NiAl (space group Pm-3m) | PBEsol on rescaled r²SCAN geometries (remark: not checked against measurements) | area-normalized bulk ballistic conductance G_bal/A along [110] at 300 K 1.03 ×10¹⁵ S/m²
clean Mo(110), reaction [C2H3O]* + Hf(NMe2)4 → NMe2* + [C2H3O]Hf(NMe2)3* (Hf(NMe2)4 = tetrakis(dimethylamido)hafnium) at a full inhibitor layer of acetic acid (bound by AcOH → C2H3O* + O* + ½ H2; 3.9 per nm²), 1.54 nm² cell | r²SCAN+rVV10 | Bader net atomic charge of the reacting Mo at the saddle point 0.83 e | Bader net atomic charge of the reacting O at the saddle point -1.19 e | Bader net atomic charge of the reacting Hf at the saddle point 2.48 e | Bader net atomic charge of the reacting N at the saddle point -1.17 e